Computed values

## TiCoPtGa, (100) film, approximately 10 Å thick, with Pb on the outermost Ga sites
HSE06 hybrid DFT results
calculated E_g: 0.00 eV